Calculations on CH3CCH adsorbed on the Si-terminated Mo3Si(110) surface with optB88-vdW//rev-vdW-DF2 (remark: the same calculation in rev-vdW-DF2 missed its lab check on binding energies) yield an adsorption free energy in the harmonic approximation at 200 °C and 10 Pa of -0.82 eV, an adsorption free energy in the harmonic approximation at 300 °C and 10 Pa of -0.55 eV and an adsorption free energy in the harmonic approximation at 400 °C and 10 Pa of -0.28 eV. With RPBE//rev-vdW-DF2, we obtain for NHNH adsorbed on Rh(211) (remark: the same calculation in rev-vdW-DF2 missed its lab check on binding energies) an adsorption free energy in the harmonic approximation at 200 °C and 10 Pa of -0.15 eV, an adsorption free energy in the harmonic approximation at 300 °C and 10 Pa of 0.12 eV and an adsorption free energy in the harmonic approximation at 400 °C and 10 Pa of 0.39 eV. With rev-vdW-DF2, we obtain for ZrBr3 adsorbed on Si-terminated ZrSi2(021) (axes c < a < b) (remark: this method missed its lab check on binding energies) an adsorption free energy in the harmonic approximation at 200 °C and 10 Pa of -2.20 eV, an adsorption free energy in the harmonic approximation at 300 °C and 10 Pa of -1.91 eV and an adsorption free energy in the harmonic approximation at 400 °C and 10 Pa of -1.62 eV. With rev-vdW-DF2, we obtain for SiBr2I2 adsorbed on Si-terminated HfSi(210) (axes b < c < a) (remark: this method missed its lab check on binding energies; an adsorbate has partly split; some starts fell apart, so it may be short-lived) an adsorption free energy in the harmonic approximation at 200 °C and 10 Pa of -1.92 eV, an adsorption free energy in the harmonic approximation at 300 °C and 10 Pa of -1.66 eV and an adsorption free energy in the harmonic approximation at 400 °C and 10 Pa of -1.41 eV.